Computed values

ordered Al0.5In0.5Sc (space group Pmmm) (with the lattice vectors of MgSc2In) was studied in PBEsol, where its lowest optical phonon at the zone centre (negative if imaginary) equals 113.6 cm⁻¹.